PBEsol predicts that monoclinic Mg₃ZnSi₂O₈ (space group Cm) (+2% uniaxial deformation along [001]) has a strain energy of 3.055 meV atom⁻¹ and a uniaxial stress (tension positive) of 5.499 GPa.

PBEsol predicts that trigonal In₂Al₂PAs₃ (space group P3m1) (-2.4% equibiaxial strain in (10-10)) has a strain energy of 11.69 meV atom⁻¹ and a mean in-plane stress (negative in compression) of -3.201 GPa.

EAM (force field) gives monoclinic TaAu₅ (space group C2/m) (-1.5% equibiaxial strain in (001)) (remark: doubtful: it relaxed to a cell whose proportions differ from the given one's by over 8%) a strain energy of 4.707 meV atom⁻¹ and a mean in-plane stress (negative in compression) of -2.851 GPa.

r2SCAN+D3(BJ) predicts that tetragonal Hg₃Zn₂Te₅ (space group I-4m2) (-1.2% uniaxial deformation along [001]) has a strain energy of 0.412 meV atom⁻¹ and a uniaxial stress (tension positive) of -0.337 GPa.

r2SCAN predicts that rhombohedral MgCdZn₃S₅ (space group R3m) (+2% equibiaxial strain in (0001)) has a strain energy of 6.674 meV atom⁻¹ and a mean in-plane stress (negative in compression) of 2.454 GPa.

PET-MAD-S 1.6 (machine-learned potential) predicts that monoclinic Ag₂ZnSiO₄ (space group Pc) (+1% uniaxial deformation along [001]) has a strain energy of 0.257 meV atom⁻¹ and a uniaxial stress (tension positive) of 0.600 GPa.

GFN1-xTB (tight binding) predicts that monoclinic Ge₅Si₃ (space group Pm) (ε_biax = +3.6% in the (001) plane, all other strains zero) has a strain energy of 29.27 meV atom⁻¹ and a mean in-plane stress (negative in compression) of 4.913 GPa.

r2SCAN predicts that tetragonal silver indium ditelluride (space group I-42d) (-2.4% equibiaxial strain in (100)) has a strain energy of 5.199 meV atom⁻¹ and a mean in-plane stress (negative in compression) of -1.033 GPa.

LDA gives cadmium germanium diphosphide chalcopyrite (+1% equibiaxial strain in (001)) a strain energy of 1.283 meV atom⁻¹ and a mean in-plane stress (negative in compression) of 0.993 GPa.

r2SCAN gives orthorhombic CN (space group Pnnm) (-3% equibiaxial strain in (010)) a strain energy of 37.84 meV atom⁻¹ and a mean in-plane stress (negative in compression) of -34.17 GPa.

HSE06 gives AgInSe2 (space group R-3m) (+0.75% biaxial strain in the (11-20) plane) a strain energy of 0.792 meV atom⁻¹ and a mean in-plane stress (negative in compression) of 0.758 GPa.

PBEsol predicts that trigonal Al₅BN₆ (space group P31m) (+2% uniaxial deformation along [0001]) has a strain energy of 4.133 meV atom⁻¹ and a uniaxial stress (tension positive) of 7.127 GPa.